Calculated properties

Ba4GeBi in C2/c
functional: r2SCAN
E_f: -0.77 eV/atom

Ca1 Pd2 Zn3 in No. 191
functional: r2SCAN
E_f: -0.60 eV/atom

YNi10Si2 in P4/nmm
functional: r2SCAN
E_f: -0.41 eV/atom

Ta5Ga2C3 in R-3m
functional: r2SCAN
E_f: -0.61 eV/atom

Nb4V2Ge3C3 in C2/c
functional: r2SCAN
E_f: -0.56 eV/atom

CaMg2Ga2 in C2/m
functional: r2SCAN
E_f: -0.31 eV/atom

Ac3 Mg2 O9 V1 in No. 164
functional: r2SCAN
E_f: -3.30 eV/atom

Cs2 I7 Rb1 Sn2 in No. 139
functional: r2SCAN+rVV10
E_f: -1.13 eV/atom